DFT (PBEsol) run on otherwise H-covered Si(110), band of the Si-H stretch of SiH bonded to three Si (2 modes per cell) at the reacting site before the step SiH3Cl(g) → SiH3* + Cl* (at two bonded surface atoms (bare Si and bare Si)), 1.3 nm² cell finished: mean length of the stretching bonds = 1.509 Å
DFT (PBEsol) run on (101)-oriented alpha-cristobalite SiO2 with 4.9 Q3 Si-OH surface sites per nm², band of the Zr-Cl stretch of Cl bonded to Zr (mixed with the skeletal bend at Hf bonded to five O; one mode per cell) at the reacting site after the step Hf-O-H* + ZrCl4 → Hf-O-ZrCl3* + HCl (earlier: HfCl4 binds at O-H and loses Cl as HCl, then H2O replaces the grafted group's Cl with OH, releasing HCl (three times)), 1.6 nm² cell (remark: the product may have lower forms) finished: mean length of the stretching bonds = 2.422 Å